Computed values

1. FrKBr₂ (#166): r2SCAN+D3(BJ) lowest optical phonon frequency at Γ (imaginary shown as negative) 54.14 cm⁻¹, ⟨ε_∞⟩ 2.564, polarization-averaged long-wavelength refractive index 1.601, extraordinary minus ordinary refractive index 0.014
2. Y₃NiCu₂Al₃ (#189): MACE-MPA-0 (machine-learned potential) elastic modulus C44 59.38 GPa, Poisson's ratio from the Hill-averaged bulk and shear moduli 0.272, v_L (polycrystal) 5.081 km/s, v_t (polycrystal) 2.842 km/s, Debye characteristic temperature from elastic data 352.0 K
3. ScYInGa (P4mm): rSCAN volume 22.5 Å³ per atom
4. Ca₄N₄SeS (#5): r2SCAN+SOC volume 18.0 Å³ per atom
5. ScTiAl₆ (#225): DFT-LDA calculated energy band gap 0.00 eV
6. Al₃InAs₄ (#215), at 3 gigapascals: HSE calculated energy band gap 2.17 eV
7. Al2PAsO8 (Cmmm): GGA-PBEsol volume 8.6 Å³ per atom
8. ZrSn₂O₆ (#162): DFT-LDA bulk elastic modulus 207 GPa